Computed values

Within r2SCAN meta-GGA, chalcopyrite ZnSiAs2 [I-42d] is found to have a bulk modulus K of 77 GPa.

SrLaInSeS3 [Pnma] was studied in r²SCAN+rVV10, where its modulus of rigidity equals 29 GPa and its Young's modulus (Y) equals 75 GPa.